Simulation summary

## Sc4CuC2S (space group P-6m2, No. 187)
DFT (r2SCAN) results
formation enthalpy: -0.93 eV/atom

## Rb2SnTeS2 (space group C2/m)
r²SCAN+rVV10 results
formation enthalpy: -1.02 eV/atom

## C18H12N2O4Zn (space group P-1)
r²SCAN+rVV10 results
formation enthalpy: -0.23 eV/atom

## Sn5GeSe6 (space group C2/m, No. 12)
r²SCAN+rVV10 results
formation enthalpy: -0.38 eV/atom

## RbSrAlF6 (space group Imma)
DFT (r2SCAN) results
formation enthalpy: -3.83 eV/atom

## copper silver selenide (space group Pnma, No. 62)
DFT (r2SCAN) results
formation enthalpy: -0.12 eV/atom

## AgPu4O12 (space group C2/m, No. 12)
DFT (r2SCAN) results
formation enthalpy: -2.46 eV/atom

## CaAu6Bi2 (space group P3m1, No. 156)
DFT (r2SCAN) results
formation enthalpy: -0.28 eV/atom

## Cs2Cd3ScF12 (space group R-3m, No. 166)
DFT (r2SCAN) results
formation enthalpy: -2.85 eV/atom

## Sr2SnTeSe5 (space group Cmc2_1, No. 36)
r²SCAN+rVV10 results
formation enthalpy: -1.12 eV/atom

## Ba2TeO5 (space group C2/c)
DFT (r2SCAN) results
formation enthalpy: -2.26 eV/atom

## Mg2AgGe (space group P4/mmm, No. 123)
DFT (r2SCAN) results
formation enthalpy: -0.12 eV/atom

## calcium manganese pyrophosphate (space group P2_1/c, No. 14)
r²SCAN+U results
formation enthalpy: -2.78 eV/atom

## PdPt6B3 (space group P1, No. 1)
DFT (r2SCAN) results
formation enthalpy: -0.21 eV/atom

## C12H12CoN8 (space group P2_1/c, No. 14)
r²SCAN+rVV10 results
formation enthalpy: 0.05 eV/atom

## Zr2Se (space group P4/nmm, No. 129)
DFT (r2SCAN) results
formation enthalpy: -0.98 eV/atom